HSE06 predicts that InAlSb2 (indium aluminum antimonide) (No. 115) has a computed band-gap energy of 1.20 eV.